Calculated properties

According to harmonic transition-state theory on rev-vdW-DF2, the surface step RhCl₂* + H* → RhCl* + HCl* on the (111) face of rhodium (remark: this method missed its lab check on barriers; only an estimate, as no saddle converged) has a log10 of the forward rate constant in s⁻¹ (200 °C, per site at unit coverages) of -4.5, a log10 of the forward rate constant in s⁻¹ (300 °C, per site at unit coverages) of -1.1, a log10 of the forward rate constant in s⁻¹ (400 °C, per site at unit coverages) of 1.2 and a log10 of the backward rate constant in s⁻¹ (300 °C, per site at unit coverages) of 12.0. According to harmonic transition-state theory on optB88-vdW//rev-vdW-DF2, the reaction Ru(Me-amd)* → Ru(CH3NC(CH3)NCH2)* + H* on Ru(10-11) (Me-amd: N,N'-dimethylacetamidinate) (remark: the same calculation in rev-vdW-DF2 missed its lab check on barriers) has a log10 of the forward rate constant in s⁻¹ (200 °C) of 8.2, a log10 of the forward rate constant in s⁻¹ (300 °C) of 9.2, a log10 of the forward rate constant in s⁻¹ (400 °C) of 9.9 and a log10 of the backward rate constant in s⁻¹ (300 °C, per site at unit coverages) of 4.8.